First-principles data

At the HISS level, an O vacancy near the interface of SiO2 on 4H-SiC(11-20) (4.0 Å into the amorphous SiO2 from interface 2, at a site bonded to 2 Si) (remark: one site in one model; a metastable level in HSE06; not converged with the cell's size; the same calculation in HSE06 missed its lab check) shows a transition level above valence band of 4H-SiC (+2/+1) of 1.45 eV and a transition level above valence band of 4H-SiC (+1/0) of 0.74 eV.